First-principles data

Calculations on monoclinic Pb4SSeTe2 [Pm, monoclinic] with rev-vdW-DF2 yield an enthalpy of formation of -0.5 eV per atom.
Calculations on La2GaAlO6 [C2/m] with DFT (LDA) yield an enthalpy of formation of -3.4 eV per atom.
With DFT (LDA), we obtain for orthorhombic LaO$_4$Ta (remark: doubtful: it includes the strain energy of another functional's geometry) an enthalpy of formation of -3.6 eV per atom.
With DFT-PBEsol, we obtain for Ge2ZrHfO6 [P4/mmm] an enthalpy of formation of -2.2 eV per atom.
Calculations on trigonal ReSnS$_2$Te$_2$ [P3m1] with rev-vdW-DF2 yield an enthalpy of formation of -0.1 eV per atom.
Calculations on NiCu3Al3 [Cm] with PET-OMat-S (machine-learned potential) yield an enthalpy of formation of -0.3 eV per atom.
With DFT-PBEsol, we obtain for O$_4$SiZr [F$\bar{4}$3m, #216] an enthalpy of formation of -3.1 eV per atom. As measured, O4SiZr (zircon, I41/amd) has a formation enthalpy of -2035.5 kJ/mol (298 K, drop solution calorimetry).
Calculations on Ba$_2$Ca$_2$HgO$_8$Pd$_3$ [P4/mmm, #123] with MACE-MPA-0 (machine-learned potential) yield an enthalpy of formation of -1.7 eV per atom.